According to vdW-DF2, tetragonal TiWAl in #107 has an E_f of -0.15 eV per atom. According to SevenNet-0 (machine-learned potential), orthorhombic Mn5Ru in #65 (remark: doubtful: it relaxed to a cell whose proportions differ from the given one's by over 8%) has an E_f of -0.07 eV per atom. At the PET-OMat-S+D3(BJ) (machine-learned potential) level, Cu2ZnSiSe2Te2 in Fmm2 shows an E_f of -0.21 eV per atom. According to RPA@r2SCAN, orthorhombic AlGaN2 in #65 has an E_f of -1.07 eV per atom. According to PET-OMat-S (machine-learned potential), trigonal SrBeSbH in #156 has an E_f of -0.60 eV per atom. At the rSCAN level, tetragonal ZrPbO4 in #119 (remark: doubtful: it includes the strain energy of another functional's geometry) shows an E_f of -2.32 eV per atom. According to RPA@r2SCAN, tetragonal Ti2InAl in #119 has an E_f of -0.26 eV per atom. According to SevenNet-l3i5 (machine-learned potential), orthorhombic Na4Br2IClF4 in #38 has an E_f of -1.80 eV per atom. At the PBEsol level, rhombohedral Ni3O8 in #148 (remark: not the ground state; doubtful: two programs disagree under PBEsol) shows an E_f of -0.41 eV per atom. According to SevenNet-0 (machine-learned potential), tetragonal BeAu2GeO4 in #82 has an E_f of -1.06 eV per atom. According to HSE06+D3(BJ), triclinic CuC2N2S2 in #2 (remark: not the ground state) has an E_f of 0.25 eV per atom. According to r²SCAN, thortveitite-type Sc2Ge2O7 in #12 has an E_f of -2.79 eV per atom. According to r2SCAN+D3(BJ), CdSnO3 in R3c has an E_f of -1.67 eV per atom. At the MACE-MPA-0 (machine-learned potential) level, trigonal Cd2Sn4Se5Te in #156 shows an E_f of -0.43 eV per atom. At the TM level, HfMoCu in P4/nmm (remark: doubtful: the cell isn't fully relaxed) shows an E_f of -0.15 eV per atom. According to HSE06, hexagonal Mg2LaHgP3 in #194 has an E_f of -0.86 eV per atom.